r²SCAN+SOC run on (11-20)-oriented RbLi2BiCl6 surface (space group R-3), film 9.9 angstroms in thickness finished: calculated smallest direct gap = 3.254 eV
GGA-PBEsol run on (100)-oriented ScFe4P2 surface (space group P42/mnm), film 10.2 angstroms in thickness finished: work function = 4.80 eV
HSE run on CaZrP (space group P4/nmm) (remark: doubtful: it includes the strain energy of another functional's geometry) finished: formation energy = -1.02 eV/atom
GGA-PBEsol run on (10-10)-oriented MgSc2N surface (space group P63/mmc), film 11.1 angstroms in thickness finished: density of states within about 0.2 eV of the Fermi level = 0.870 states/eV per atom
r²SCAN+D3(BJ) run on TiNb2WC2 (space group Pm), O dopant on a C site (O_C) (next to 5 Nb and 1 Ti), 1 in every 8 substituted finished: density of states within about 0.4 eV of the Fermi level = 0.400 states/eV per atom
r²SCAN+D3(BJ) run on CaWO4 (space group P2/c), neutral Ar interstitial, 24-atom cell, from the pure elements finished: formation energy = 5.59 eV
r²SCAN+D3(BJ)-ATM run on CaSnO3 (space group R-3), Sc substituting for Sn, 1 in 8 finished: substitution energy = -2.19 eV
TPSS run on CsKCd2P2 (space group P-3m1) (remark: doubtful: it includes the strain energy of another functional's geometry) finished: formation energy = -0.33 eV/atom
LDA run on K2CuO2, (110) thin film, approximately 11 Å thick, indexed in the ordered unit cell, with Hg on the outermost Cu sites finished: density of states within about 0.2 eV of the Fermi level = 0.489 states/eV per atom, spin polarisation near the Fermi level = -97.18 %, largest spin moment on one atom = 0.323 μB
HSE run on La2GeI2 (space group R-3m), sheet, 2 layers finished: calculated band gap = 0.73 eV
r²SCAN run on α-Li2IrO3 (space group C2/m) finished: formation energy = -1.56 eV/atom
GGA-PBEsol run on (11-20)-oriented Rb2LiCoCl6 surface (space group P-3m1), film 6.8 angstroms in thickness finished: calculated smallest direct gap = 1.239 eV